Simulation summary

Ge6SSeTe4 in Pm, neutral Se-on-Ge antisite (next to 1 S), 24-atom cell, from the pure elements / r2SCAN+SOC (remark: doubtful: it includes the strain energy of another functional's geometry) / defect formation energy: 0.6 eV